Simulation summary

InAlN2 (space group P-4m2, tetragonal) by SCAN+rVV10 -> AlN–InN mixing energy (F-43m endmembers as reference) 61.64 meV per atom